- tetragonal BaTiO3 [P4mm], -3.6% biaxial strain in the (001) plane: DFT (PBE) static dielectric constant 41.0; vs expt.: unstrained BaTiO3 (P4mm): static permittivity = 1700 (poled ceramic)